{"compound": "reaction Ir(acac)(CO)2* → Ir(acac)(CO)* + CO* on Ir(111) precovered with 5.0 O per nm²", "system": "1.61 nm² cell, acac: acetylacetonate", "method": "rev-vdW-DF2", "Ir–C distance in the transition state, breaking bond [angstrom]": 3.00, "ν_imag of the transition state (magnitude, slab frozen) [1/cm]": 42, "Bader charge on the adsorbate in the transition state (net) [e]": 0.05, "zero-point vibrational energy correction to the forward reaction barrier [eV]": -0.02}